First-principles data

We ran r2SCAN+rVV10 on CoCp2 adsorbed on Mo(110), with half a layer of O in threefold hollows (2×1) (adsorbed without dissociation, 0.89/nm²) and found that its deformation energy of the surface is 0.03 eV, its deformation energy of the adsorbate is 0.13 eV, its interaction energy of the deformed adsorbate and surface is -1.52 eV and its nonlocal dispersion term of the adsorption energy is -0.56 eV.

When the reaction AlH(CH3)2Br* → AlH(CH3)2* + Br* on Al-terminated Al3Ti(110) is calculated with rev-vdW-DF2 (remark: this method puts whole depositions too far uphill), the reaction energy (each species adsorbed separately) is 0.05 eV.

When an ordered monolayer of the thiol C12H10S (R-SH → RS* + ½ H2, R = biphenyl-4-yl) on pristine (0001) facet of Ru (molecules packed at 4.54 per nm², 2 to a cell) is calculated with optB88-vdW on rev-vdW-DF2 geometries (remark: this kind of calculation missed its lab check; such changes were mostly too negative; noisy by about 0.05 eV), the change in work function on coating is -2.04 eV.

We ran r2SCAN+rVV10 on MoF6 adsorbed on H/O/TiN(111) with a full O layer on the next-layer N sites and an H:O ratio of 1:3, H sitting on O (0.93 nm² supercell) (remark: includes a rearrangement of the surface) and found that its change in the cell's dipole moment on adsorption (positive if its positive end points outward) is -1.17 e Å, its change in work function on adsorption is 2.27 eV, its zero-point correction to the adsorption energy is 0.00 eV and its harmonic entropy of adsorption (250 °C, 1 bar) is -162 J/(mol K).

When the etch step HF(g) → F (on 1 Pt) + H (on 1 Pt) (HF breaking its H-F bond) on bare platinum (111) facet (1.07 nm² surface cell) is calculated with r2SCAN+rVV10 (remark: its electronic state is in doubt), the F-H distance at the transition state (a bond that the reaction breaks) is 1.44 Å and the lower bound on the transition state's imaginary frequency is 581 cm-1.

When the reaction Cl* + H* → HCl(g) (recombinative desorption; both atoms leave one Si atom) with both atoms from the first of two neighbouring top atoms that aren't dimerised (SiH-Cl and SiH-H) on otherwise H-covered Si(001)-2×1, strained by +1.5% in its plane (2.44 nm² cell) is calculated with transition-state theory on ωB97M-V//r2SCAN+rVV10 with a CCSD(T) cluster correction (remark: r2SCAN+rVV10 missed its lab check on barriers), the log10 of the rate constant of crossing the barrier in s⁻¹ (400 °C) is -8.0, the log10 of the rate constant of crossing the barrier in s⁻¹ (600 °C) is -3.0, the log10 of the rate constant of crossing the barrier in s⁻¹ (800 °C) is 0.2 and the log10 of the rate constant of crossing the barrier in s⁻¹ (1000 °C) is 2.4.

When Al-site Y next to a vacancy on the Al sublattice in wurtzite AlN (μ_tot(q = -2) = 1 μB, μ_tot(q = -3) = 0 μB, q = -3 in a metastable atomic configuration) is calculated with r2SCAN meta-GGA (remark: such barriers missed their lab check, and real ones can be far lower), the classical capture barrier from the configuration-coordinate curves (electron capture at charge -2) is 1.45 eV, the Marcus capture barrier (electron capture at charge -2) is 0.80 eV and the Marcus capture barrier (hole capture at charge -3) is 0.75 eV.

When aqueous [ZrF(OH)4(H2O)]⁻ (distorted octahedral, singlet) is calculated with B3LYP-D4/C-PCM with no outer waters, the bond length from Zr to F is 2.052 Å, the shortest bond length from Zr to hydroxide is 2.040 Å, the longest bond length from Zr to hydroxide is 2.082 Å and the bond length from Zr to water is 2.409 Å.

We ran ωB97M-V/SMD//B3LYP-D4 on the fourth transition state in the aqueous cleavage of the Si-O bond of Si(OSiH3)F2-OSiH3 (a cluster model of SiO2) by water (helped by H2PO4⁻) (3 further explicit waters, etchant at 1 mol/L, associative path; at this point: Si-O breaks) and found that its Si-O Wiberg bond order (bond to the leaving group) is 0.21, its intrinsic atomic orbital charge on the central Si is 2.00 e and its intrinsic atomic orbital charge on the leaving O is -0.87 e.

We ran r2SCAN-D4//ωB97X-D3(BJ) on the vapor-phase elimination of atomic Br from GaBr₃ to give GaBr₂ (remark: not checked against measurements) and found that its bond dissociation energy at 0 K is 3.47 eV.

When the transformation of Nb(O)(OH)₂(NHNb(O)(OH)₂) into Nb(O)(OH)₂(NH₂) and Nb(O)Cl(OH)₂ by reaction with HCl under aqueous conditions (undissociated species, c = 1 mol/L, pure H2O as implicit solvent only) is calculated with ωB97M-V/C-PCM//B3LYP-D4 (remark: checked against only a few measurements), the Gibbs energy of reaction at 25 °C is -72.0 kJ/mol.

We ran r2SCAN meta-GGA on a Ga atom (bonded to 4 O; to 5 O without the defect; 2.28 Å from the defect) at an O vacancy (charge +2; the missing O was bonded to 2 Ga and 2 Zn; nearest metals Zn at 2.1 Å, Ga at 2.3 Å, Ga at 2.4 Å, Zn at 2.4 Å and Ga at 2.9 Å) in amorphous InGaZnO4 of low density (5.53 g/cm³) (remark: not checked against measurements; a learned potential made the glass; without the cell's charged background, about 0.2 eV higher per unit of positive charge; with the core hole its sign may differ) and found that its initial-state Ga 1s binding-energy shift (relative to its element's mean in the defect-free film) is 1.42 eV and its initial-state Ga 1s binding-energy shift (relative to the same atom without the defect) is 0.91 eV.